First-principles data

3C-SiC (space group F-43m, no. 216), Pb$_\text{C}$, charge state +3, 3 unpaired electrons, free-carrier scattering neglected, defect concentration 1 × 10²⁰ cm⁻³; PBEsol (partly with r²SCAN force constants) + T-matrix and Boltzmann transport (remark: the same calculation in r2SCAN missed its lab check on dopants that give free carriers; the defect's scattering is probably a little low; leaves out scattering by the defect's spin or reorientation; from a small supercell, whose images affect the defect strongly); lattice thermal conductivity at 300 K (free paths limited by boundaries to 20 nm): 27.2 W/(m K); lattice thermal conductivity at 300 K (free paths limited by boundaries to 100 nm): 57.5 W/(m K); lattice thermal conductivity at 300 K (free paths limited by boundaries to 1000 nm): 92.3 W/(m K)
β-ZrF$_{4}$(100) carrying one extra ZrF$_{4}$ formula unit, ligand transfer F* + SiCl3(CH3) → Cl* + SiFCl2(CH3), which hands Cl to the added Zr atom (originally bonded to 6 F), 1.54 nm² supercell; transition-state theory on HSE06-D3(BJ)//r²SCAN+rVV10 (remark: r2SCAN+rVV10 missed its lab check on barriers); log10 of the rate of crossing the barrier in s⁻¹ (from the gas at 1 Torr, per free site, 150 °C): -2.5; log10 of the rate of crossing the barrier in s⁻¹ (from the gas at 1 Torr, per free site, 250 °C): -2.0; log10 of the rate of crossing the barrier in s⁻¹ (from the gas at 1 Torr, per free site, 350 °C): -1.7; log10 of the rate constant of crossing the barrier in s⁻¹ (from the adsorbed state, 150 °C): 3.4; log10 of the rate constant of crossing the barrier in s⁻¹ (from the adsorbed state, 250 °C): 5.0; log10 of the rate constant of crossing the barrier in s⁻¹ (from the adsorbed state, 350 °C): 6.1
amorphous Al2O3 on amorphous InGaZnO4, Al atom (bonded to 3 O at 1.75 to 1.78 Å and 1 N at 1.84 Å; bonded to the added N; 1.7 Å into the amorphous Al2O3 from the interface) at an O vacancy with 2 N in place of 2 O beside it (charge +2; 0.6 Å into the amorphous Al2O3 from the interface) in a stack; PBEsol ΔSCF on HSE06 geometries (remark: atoms' shifts narrowly missed their lab check; one small model of the interface; includes a wider rearrangement of the stack; an unsure alignment; atoms move off their sites; the frozen core made Al's shifts 12% off in test molecules); core-level Al 2p binding-energy shift (relative to the same atom without the defect): -0.12 eV; initial-state part of the Al 2p shift (relative to the same atom without the defect): 0.06 eV; final-state (screening) part of the Al 2p shift (relative to the same atom without the defect): -0.18 eV
triclinic Ge$_{4}$Se$_{3}$S (space group P-1, no. 2), W$_\text{Ge}$, ordered alloy, Wyckoff site 2i with 1 S and 2 Se neighbors at an average distance of 2.53 Å, chemical potentials of the pure elements; r²SCAN+rVV10 with HSE06 band edges (remark: not checked against measurements); formation energy with Fermi level in mid gap: 1.99 eV; most stable charge with Fermi level in mid gap: 0.00 e
non-crystalline In–Ga–Zn oxide with [In]:[Ga]:[Zn] = 1:1:2, Ga atom (neighbours O at 1.85, 1.85 and 1.85 Å; H at 1.62 Å; nearest metal In at 2.98 Å; 1.62 Å from the defect) at an O vacancy holding one H (charge +1; as H on metal; the missing O was bonded to 2 Ga and 1 Zn; nearest metals Ga at 1.7 Å, Zn at 2.1 Å, Ga at 2.4 Å, Zn at 3.5 Å and Zn at 3.6 Å); r²SCAN (remark: not checked against measurements; a learned potential made the glass; without the cell's charged background, about 0.2 eV higher per unit of positive charge; with the core hole its sign may differ); initial-state Ga 1s binding-energy shift (relative to its element's mean in the defect-free film): 0.65 eV; initial-state Ga 1s binding-energy shift (relative to the same atom without the defect): 0.61 eV
Si(100)-(2×1), with one H on each dimer atom, reaction Si-H* + Ge(NMe2)4 → Si-Ge(NMe2)3* + HNMe2 (ligand exchange on a hydrogen-ended surface), 1.18 nm² cell; r²SCAN+rVV10; change in the cell's outward dipole (after the step, with any gaseous product gone, from the surface before the step): 0.19 e Å
tetragonal TiAlN$_{2}$ (space group I4$_{1}$/amd, no. 141), Os$_\text{i}$, ordered alloy; r²SCAN; Bader charge of Os: -0.79 e; magnetic moment of Os: 0.01 μB; relaxation volume: 28.4 Å³; shortest Os-N distance: 1.93 Å; shortest Os-Al distance: 2.16 Å; shortest Os-Ti distance: 2.34 Å
a shorted capacitor of wurtzite Ga0.67Sc0.33N (0001) between Pd(111) electrodes, 8 cation planes thick, ordered alloy with zigzag chains of the rarer cation, fcc Pd strained to fit the film, abrupt single-domain model, at the interface that the polarization points away from; r²SCAN+rVV10 (remark: not checked against measurements); areal density of contacts from the film's Ga to the electrode's Pd: 21.1 per nm²; shortest length of contacts from the film's Ga to the electrode's Pd: 3.05 Å; mean length of contacts from the film's Ga to the electrode's Pd: 3.07 Å
(In, P) co-doped rutile TiO$_{2}$ with 1 In and 1 P on Ti sites in 16 formula units, space group Cm, lowest-energy configuration sampled, fully relaxed at zero pressure; GGA-PBEsol (remark: not checked against measurements); lowest zone-center optical phonon (48-atom cell, no LO-TO splitting): 67 cm-1; highest zone-center optical phonon (48-atom cell, no LO-TO splitting): 876 cm-1
a Si dangling bond (backed by three C) with added SH near the interface of Al2O3 on 4H-SiC(0001), 0.9 Å into the 4H-SiC from interface 1, the Si face, (0001), of 4H-SiC against Al2O3; TASK (remark: one site in one model; a metastable level in HSE06; a lower structure may be missing; the passivant also bonds to other atoms; the passivant doesn't stay bonded at the defect; the defect moves or rebonds away from this site; its depth differs with its charge; the same calculation in HSE06 missed its lab check); transition level above valence band of 4H-SiC (+2/+1): 0.10 eV
wurtzite-type AlN with beryllium substituted on 8.33% and zirconium on 8.33% of the cation sites, zero stress, one Al$_{40}$Be$_{4}$Zr$_{4}$N$_{48}$ SQS supercell, best unconstrained minimum-energy path found for switching 48 f.u.; LDA (remark: not checked against measurements); switching barrier: 75.3 meV per formula unit
PtAl2 (space group Fm-3m), Ag migration by the vacancy mechanism, on Al's site, paired with a vacancy of Al, rich limits set by the pure elements or spontaneous vacancies, ignoring other compounds; optB86b-vdW on r²SCAN geometries (remark: the same calculation in r2SCAN missed its lab check; diffusion in real samples may be far faster); activation energy of diffusion with equilibrium vacancies (Pt-rich): 1.87 eV; activation energy of diffusion with equilibrium vacancies (Al-rich): 3.20 eV